DFT results

With DFT-PBE, we obtain for MgCdCo4O6 (P3m1) (+2.25% biaxial (0001) strain at constant perpendicular cell length) an average nearest-neighbor distance ⟨dNN⟩ of 2.008 Å, a minimum first-shell distance around Cd of 2.210 Å and a maximum first-shell Cd–neighbour separation r_max of 2.293 Å.
Calculations on Au3In5Sn3Sb (Amm2) (+1.5% biaxial strain in the (001) plane, other dimensions held) with DFT-PBEsol yield an average nearest-neighbor distance ⟨dNN⟩ of 2.880 Å, a minimum first-shell distance around Sb of 3.082 Å and a maximum first-shell Sb–neighbour separation r_max of 3.180 Å.
Calculations on HfMn2 (P63/mmc) (+2% biaxial (11-20) strain at constant perpendicular cell length) with DFT (LDA) yield an average nearest-neighbor distance ⟨dNN⟩ of 2.522 Å, a minimum first-shell distance around Hf of 2.817 Å and a maximum first-shell Hf–neighbour separation r_max of 3.019 Å.
With DFT-PBEsol, we obtain for LuTaO4 (P-4m2) (fixed ScTaO4 cell) an average nearest-neighbor distance ⟨dNN⟩ of 2.060 Å and an average Lu-site bond length (4 nearest neighbors) of 2.113 Å.
With DFT-PBEsol, we obtain for fluorite-type LaH2 (Fm-3m) (+1.5% uniaxial strain along [001], other dimensions held) an average nearest-neighbor distance ⟨dNN⟩ of 2.435 Å, a minimum first-shell distance around H of 2.435 Å and a maximum first-shell H–neighbour separation r_max of 2.435 Å.
With DFT (LDA), we obtain for Cu2CoSnSe4 (Fmm2) (+2.25% shear strain between [100] and [010]) an average nearest-neighbor distance ⟨dNN⟩ of 2.329 Å, a minimum first-shell distance around Cu of 2.351 Å and a maximum first-shell Cu–neighbour separation r_max of 2.355 Å.
With DFT-PBE, we obtain for rhombohedral CsGeBr3 (R3m) (fixed CsGeCl3 cell) an average nearest-neighbor distance ⟨dNN⟩ of 2.872 Å and a mean first-shell distance at the Br site of 2.622 Å.
Calculations on HfZrN2 (P-6m2) (fixed HfNbN2 cell) with DFT-PBEsol yield an average nearest-neighbor distance ⟨dNN⟩ of 2.215 Å and an average Zr-site bond length (6 nearest neighbors) of 2.234 Å.
Calculations on GeO2 (P3121) (at 6 GPa) with DFT (LDA) (remark: doubtful) yield an average nearest-neighbor distance ⟨dNN⟩ of 1.729 Å and a minimum Ge–neighbor distance d_min of 1.729 Å.
Calculations on beta-MoSi2 (P6222) (+3% biaxial strain in the (0001) plane, other dimensions held) with DFT-PBE yield an average nearest-neighbor distance ⟨dNN⟩ of 2.591 Å, a minimum first-shell distance around Si of 2.585 Å and a maximum first-shell Si–neighbour separation r_max of 2.768 Å.
With DFT-PBEsol, we obtain for LuScSi2O7 (C2) (strained +3.6% in shear between [010] and [001]) an average nearest-neighbor distance ⟨dNN⟩ of 1.723 Å, a minimum first-shell distance around Si of 1.632 Å and a maximum first-shell Si–neighbour separation r_max of 1.643 Å.
Calculations on Ba4SrZr5O15 (Cmmm) (+2.25% biaxial (001) strain at constant perpendicular cell length) with DFT-PBE yield an average nearest-neighbor distance ⟨dNN⟩ of 2.306 Å, a minimum first-shell distance around Zr of 2.108 Å and a maximum first-shell Zr–neighbour separation r_max of 2.169 Å.
With DFT-PBEsol, we obtain for Ba2SrTi3O9 (Cmmm) (+1% biaxial strain in the (001) plane, other dimensions held) an average nearest-neighbor distance ⟨dNN⟩ of 2.142 Å, a minimum first-shell distance around Sr of 2.762 Å and a maximum first-shell Sr–neighbour separation r_max of 2.819 Å.
Calculations on NiSi (Pmmn) (+1.5% biaxial (001) strain at constant perpendicular cell length) with DFT-PBE yield an average nearest-neighbor distance ⟨dNN⟩ of 2.357 Å, a minimum first-shell distance around Ni of 2.357 Å and a maximum first-shell Ni–neighbour separation r_max of 2.712 Å.
With DFT-PBEsol, we obtain for Pb2SnTiO6 (P4/mmm) an average nearest-neighbor distance ⟨dNN⟩ of 2.131 Å, an a of 4.010 Å, a c-axis length of 7.967 Å and an average Sn-site bond length (6 nearest neighbors) of 2.026 Å.
Calculations on NbMn2Al (Fm-3m) (fixed VMn2Al cell) with DFT-PBE yield an average nearest-neighbor distance ⟨dNN⟩ of 2.516 Å and an average Nb-site bond length (8 nearest neighbors) of 2.516 Å.
With DFT-PBE, we obtain for an isolated sheet of Bi2P2SeS3Te2 an average nearest-neighbor distance ⟨dNN⟩ of 2.525 Å, a thickness t measured between outermost atomic centres of 6.861 Å, an a of 3.933 Å, a lattice constant b of 7.101 Å and an average P-site bond length (3 nearest neighbors) of 2.400 Å.
Calculations on HfTiPtSe6 (P3m1) (+4.5% biaxial (0001) strain at constant perpendicular cell length) with PBE+D3(BJ) yield an average nearest-neighbor distance ⟨dNN⟩ of 2.619 Å, a minimum first-shell distance around Pt of 2.540 Å and a maximum first-shell Pt–neighbour separation r_max of 2.542 Å.
Calculations on CuAu-ordered Ga2SbAs (P-4m2) (+1.6% biaxial (100) strain at constant perpendicular cell length) with DFT-PBEsol yield an average nearest-neighbor distance ⟨dNN⟩ of 2.555 Å, a minimum first-shell distance around As of 2.523 Å and a maximum first-shell As–neighbour separation r_max of 2.537 Å.
Calculations on RhIrO4 (Cmmm) (strained +1.12% in shear between [100] and [001]) with DFT (r2SCAN) yield an average nearest-neighbor distance ⟨dNN⟩ of 1.957 Å, a minimum first-shell distance around O of 1.939 Å and a maximum first-shell O–neighbour separation r_max of 1.999 Å.
With rev-vdW-DF2, we obtain for an isolated sheet of SnSc2Se4 an average nearest-neighbor distance ⟨dNN⟩ of 2.678 Å, a thickness t measured between outermost atomic centres of 10.87 Å, an a of 3.860 Å and an average Sc-site bond length (6 nearest neighbors) of 2.727 Å.
Calculations on Sc3B5N8 (P3m1) (fixed Al3B5N8 cell) with PBE+D3(BJ) yield an average nearest-neighbor distance ⟨dNN⟩ of 1.702 Å and a mean first-shell distance at the Sc site of 2.046 Å.
Calculations on CoCu3 (Cmmm) (+3% biaxial strain in the (001) plane, other dimensions held) with DFT-PBEsol yield an average nearest-neighbor distance ⟨dNN⟩ of 2.446 Å, a minimum first-shell distance around Cu of 2.446 Å and a maximum first-shell Cu–neighbour separation r_max of 2.596 Å.
Calculations on Mn2SeTe (R-3m) (fixed Mn2STe cell) with DFT-PBEsol yield an average nearest-neighbor distance ⟨dNN⟩ of 2.560 Å and an average Se-site bond length (6 nearest neighbors) of 2.493 Å.
Calculations on TaNbAsP (Pc) (+1.6% biaxial strain in the (010) plane, other dimensions held) with DFT-PBE yield an average nearest-neighbor distance ⟨dNN⟩ of 2.585 Å, a minimum first-shell distance around Ta of 2.594 Å and a maximum first-shell Ta–neighbour separation r_max of 2.654 Å.
Calculations on BiTaC2 (P3m1) (fixed BiVC2 cell) with PBE+D3(BJ) yield an average nearest-neighbor distance ⟨dNN⟩ of 2.117 Å and a mean first-shell distance at the Ta site of 2.066 Å.
Calculations on cubic double perovskite Sr2CrReO6 (-3.6% biaxial (111) strain at constant perpendicular cell length) with DFT-PBEsol (remark: doubtful) yield an average nearest-neighbor distance ⟨dNN⟩ of 2.031 Å, a minimum first-shell distance around Sr of 2.647 Å and a maximum first-shell Sr–neighbour separation r_max of 2.724 Å.
With DFT-PBE, we obtain for WMo5N6 (P-3m1) (strained +4.5% in shear between [0001] and [11-20]) an average nearest-neighbor distance ⟨dNN⟩ of 2.137 Å, a minimum first-shell distance around W of 2.140 Å and a maximum first-shell W–neighbour separation r_max of 2.221 Å.
With DFT-PBE, we obtain for Sr2NBr (R-3m) (on the lattice of Sr2NCl) an average nearest-neighbor distance ⟨dNN⟩ of 2.755 Å and an average Br-site bond length (6 nearest neighbors) of 3.183 Å.
With DFT-PBE, we obtain for BaSrTi2O6 (Fm-3m) (strained +2.25% in shear between [001] and [110]) an average nearest-neighbor distance ⟨dNN⟩ of 2.155 Å, a minimum first-shell distance around O of 1.994 Å and a maximum first-shell O–neighbour separation r_max of 1.995 Å.
Calculations on Cu2ZnHfS4 (I-4) (+2% strain along [110], no Poisson relaxation) with DFT-PBEsol yield an average nearest-neighbor distance ⟨dNN⟩ of 2.317 Å, a minimum first-shell distance around Cu of 2.299 Å and a maximum first-shell Cu–neighbour separation r_max of 2.303 Å.
With DFT-PBEsol, we obtain for ZnS (P63mc) (+1.6% biaxial (0001) strain at constant perpendicular cell length) an average nearest-neighbor distance ⟨dNN⟩ of 2.336 Å, a minimum first-shell distance around S of 2.335 Å and a maximum first-shell S–neighbour separation r_max of 2.348 Å.